Cu2HgGeS3Te in Cm, (010) surface, 7.9 Å film by optB88-vdW → electron affinity χ 4.47 eV
HfSnPtS6 in P312, trigonal, 2D form, 2 layers by optB88-vdW → electron affinity χ 5.12 eV